derived from HSE06, and from the study of self-trapping (r2SCAN+rVV10, with the carrier's self-interaction removed), with any spin-orbit correction run on Sr2CuO2Cl [R-3m] finished: calculated band gap (including any spin-orbit correction) minus the self-trapped hole level depth = 3.11 eV